Calculated properties

Compound; Space group; Functional; Density of electronic states g(E) within roughly 0.4 eV on either side of the Fermi level [states/eV per atom]
monoclinic IrInO4; P2_1/c; DFT (LDA); 0.537